DFT results

At the rev-vdW-DF2 level, Au1 Cl3 in P21/c, #14 shows an electron effective mass of 1.77 m_e.

According to rVV10, C16H8Se3 in P212121 has an electron effective mass of 3.17 m_e.